Compound & Symmetry & Method & Remark & Energy of mixing from K2MnH6 and Na2MnH6 in the Fm-3m structure [meV/atom] \\
\hline
potassium sodium manganese hydride (KNaMnH6) & F-43m, no. 216 & RPA@r²SCAN & doubtful: it includes the strain energy of another functional's geometry & 22.71 \\